Computed values

1. NiAl (space group Pm-3m), O at a vacancy of Ni near Ni on Al's site: r2SCAN distance from the O defect atom to the nearest Ni site of the perfect lattice 1.19 Å